{"formula": "AmO2", "sg": "Fm-3m", "xc": "PBEsol+U", "remark": "doubtful", "D(E) averaged from about 0.2 eV below to about 0.2 eV above E_F [states/eV per atom]": 0.561, "average Fermi velocity [10⁵ m/s]": 3.119, "spin polarization near E_F [%]": 100}
{"formula": "Ta2Se", "sg": "P4/nmm, no. 129", "case": "-3% biaxial strain in the (001) plane, other dimensions held", "xc": "DFT (LDA)", "D(E) averaged from about 0.2 eV below to about 0.2 eV above E_F [states/eV per atom]": 0.727}
{"formula": "Sn4La3Ge2", "sg": "C2/m, no. 12", "xc": "DFT (r2SCAN)", "D(E) averaged from about 0.2 eV below to about 0.2 eV above E_F [states/eV per atom]": 0.498, "G_H [GPa]": 26.99, "Young's modulus (Voigt–Reuss–Hill average) [GPa]": 70.24, "ν_VRH": 0.301, "longitudinal wave speed c_L in a polycrystal [km s⁻¹]": 3.725, "polycrystalline transverse sound velocity [km s⁻¹]": 1.987}
{"formula": "Ni2Mo2AgCu3", "sg": "P4mm", "case": "on the lattice of Ti2Mo2AgCu3", "xc": "DFT (r2SCAN)", "D(E) averaged from about 0.2 eV below to about 0.2 eV above E_F [states/eV per atom]": 0.949}
{"formula": "ordered Sn0.5Si3.5C", "sg": "Cm, no. 8", "case": "-0.8% biaxial strain in the (001) plane", "xc": "DFT (r2SCAN)", "D(E) averaged from about 0.2 eV below to about 0.2 eV above E_F [states/eV per atom]": 0.031, "energy relative to the unstrained structure [meV atom⁻¹]": 1.679, "average of the two in-plane principal stresses (tension taken as positive) [GPa]": -1.959}
{"formula": "Ni2CoSi4", "sg": "R-3m, no. 166", "case": "on the lattice of PtNi2Si4", "xc": "DFT (r2SCAN)", "D(E) averaged from about 0.2 eV below to about 0.2 eV above E_F [states/eV per atom]": 0.408, "G_H [GPa]": 64.62, "Young's modulus (Voigt–Reuss–Hill average) [GPa]": 165.6, "elastic tensor component C11 [GPa]": 199.7, "elastic tensor component C12 [GPa]": 118.8, "elastic tensor component C13 [GPa]": 57.65}
{"formula": "Sc4SnTe3", "sg": "Pm-3m", "case": "on the lattice of Sc4GeTe3", "xc": "hybrid DFT (HSE06)", "D(E) averaged from about 0.2 eV below to about 0.2 eV above E_F [states/eV per atom]": 0.295}
{"formula": "InRu4Sc5", "sg": "P4/mmm, no. 123", "xc": "r2SCAN-L", "D(E) averaged from about 0.2 eV below to about 0.2 eV above E_F [states/eV per atom]": 0.592}